Computed values

With HSE, we obtain for Zn6S3Se2Te [R3m] (+4.5% shear strain between [0001] and [1-100]) a computed energy gap of 1.24 eV.
With GGA-PBEsol, we obtain for Cd7STe6 [No. 160] ((0001) in-plane biaxial strain of -0.5%) an energy relative to the unstrained structure of 0.493 meV per atom and an avg. in-plane stress (+ = tension) of -0.373 GPa.
Calculations on Fe3Ir2Pt4Ni3 [P2/m] (on the lattice of Fe3Co2Pt4Ni3) with GGA-PBEsol yield a computed energy gap of 0.00 eV.
Calculations on InHOSe [No. 11] with SevenNet-0 (machine-learned potential) yield a volume per atom of 17.7 Å³/atom.
With rVV10, we obtain for Co5CuAl4 [No. 123] (under 5 GPa) a total magnetic moment per atom of 0.06 μB per atom.
Calculations on ZrZn2Sb [No. 119] with HSE yield an electronic density of states near the Fermi level (within about 0.2 eV) of 0.289 states/eV per atom and a Fermi velocity averaged over the Fermi surface of 6.282 10⁵ m/s.
Calculations on TaCu2 [No. 71] (in the VCu2 lattice) with HSE yield a computed energy gap of 0.00 eV.
Calculations on Cu5PtNi2 [No. 139] with HSE yield a lowest zone-center optical phonon frequency (negative if imaginary) of 106.2 cm^-1.
With GGA-PBEsol, we obtain for U3O8 [Cmmm] (started as C222) (remark: doubtful) an electronic density of states near the Fermi level (within about 0.4 eV) of 0.905 states/eV per atom and a spin polarization near EF of 70.03 %.
With HSE12, we obtain for URhIn [No. 189] ((0001) in-plane biaxial strain of +1.5%) a computed energy gap of 0.00 eV.
With HSE, we obtain for ordered PbS0.4Se0.4Te0.2 [No. 12] (-2.25% uniaxial strain parallel to [010]) a maximum first-shell bond length around sulfur of 3.112 angstrom and an average strain perpendicular to the loading direction of 0.179 %.
Calculations on TiAg2Al [No. 225] (in the TiCu2Al lattice) with PBEsol+SOC yield a computed energy gap of 0.00 eV.
With GGA-PBEsol, we obtain for CoIrSb2O8 [P-1] (+0.75% biaxial strain in the (010) plane) an electronic density of states near the Fermi level (within about 0.4 eV) of 0.508 states/eV per atom, an energy relative to the unstrained structure of 0.641 meV per atom and an avg. in-plane stress (+ = tension) of 1.481 GPa.
With r2SCAN+rVV10, we obtain for Ag2CuAu2 [I4mm] a volume per atom of 15.9 Å³/atom.
With r2SCAN+D3(BJ), we obtain for AsNO [No. 24] (in the PNO lattice) an electron band mass of 0.42 m_e.
With HISS, we obtain for o-MAX TiMo2AlC2 a lowest zone-center optical phonon frequency (negative if imaginary) of 71.28 cm^-1.
Calculations on CaRhN [No. 131] with RPA@r2SCAN yield a ΔHf of -0.55 eV atom⁻¹.
Calculations on LaRhSi2 [No. 63] (+2% uniaxial strain parallel to [010]) with DFT-LDA yield an electronic density of states near the Fermi level (within about 0.2 eV) of 0.560 states/eV per atom.
Calculations on ordered GaSe0.2S0.8 [No. 71] with r2SCAN+SOC yield a volume per atom of 18.3 Å³/atom.
Calculations on Co2NiCu2 [C2/m] with r²SCAN yield an electronic density of states near the Fermi level (within about 0.2 eV) of 0.705 states/eV per atom, a spin polarization near EF of -60.01 % and a largest on-site spin moment of 1.895 Bohr magnetons.
Calculations on PtZn7Cd [No. 42] with MACE-MPA-0 (machine-learned potential) (remark: without LO-TO splitting) yield a highest Γ-point phonon frequency of 162 cm^-1.
Experimentally, XeF4 (solid, P21/c) has a formation enthalpy of -261 kJ/mol (298 K). With rVV10, we obtain for XeF4 [No. 87] a ΔHf of -0.77 eV atom⁻¹.
With SOGGA, we obtain for TiTaMo4 [No. 216] a computed energy gap of 0.00 eV.
Calculations on NiCu6 [No. 12] (under uniaxial strain of +1.5% in the [010] direction, other dimensions fixed) with HSE yield an electronic density of states near the Fermi level (within about 0.2 eV) of 0.269 states/eV per atom, an energy relative to the unstrained structure of 1.477 meV per atom and a stress along the uniaxial loading direction (positive for tension) of 2.840 GPa.
With r²SCAN, we obtain for ordered Y2Co2In0.5Ga0.5 [No. 5] (spin polarization neglected) a volume per atom of 19.0 Å³/atom.
With r²SCAN, we obtain for Ba2AgAuTe2F2 [No. 115] an electron band mass of 0.30 m_e.
Calculations on CaV2O4 [Fd-3m] with r²SCAN (remark: doubtful: the cell is unstable against strain in DFT) yield a C11 of 127.1 GPa, a C12 of 188.6 GPa and a C44 of 41.49 GPa.
Calculations on ordered GaTe0.25Se0.75 [No. 186] (+1% uniaxial strain parallel to [1-100]) with rev-vdW-DF2 (remark: doubtful: the gap is so narrow that the bands may be inverted) yield an electron band mass of 0.07 m_e.
Calculations on Ba2Cu2Cd2S5 [No. 12] with GGA-PBEsol yield a volume per atom of 22.1 Å³/atom.
With MACE-MPA-0 (machine-learned potential), we obtain for AgAu2AsS4 [Pmn21] a Hill-averaged shear modulus GH of 6.21 GPa, an E_Hill of 16.57 GPa, a Poisson's ratio (Hill) of 0.334, an aggregate compressional wave velocity VP of 2.034 km s⁻¹, a transverse wave speed cT in a polycrystalline solid of 1.015 km s⁻¹ and an elastic Debye temperature θD of 117.1 K.
With GW (G₀W₀@r2SCAN), we obtain for C5H4P2O3Se2 [P-1] (at 2 GPa) a computed energy gap of 3.14 eV.
Calculations on Mg2SnO4 [No. 12] with HSE06+BSE yield a reflectance (589 nm) of 10.07 % and a n(589 nm) of 1.930.